Calculated properties

| compound | space group | functional | mean atomic volume [Å³/atom] |
|---|---|---|---|
| Y2RuNi | P4/mmm | MS-B86bl | 19 |
| Br6 Cd1 Sn1 | R-3 | BEEF-vdW | 33 |
| As1 Cd1 P3 Si2 Zn1 | P1 | r2SCAN+rVV10 | 20 |
| LiRhTe2 | P-3m1 | r2SCAN | 22 |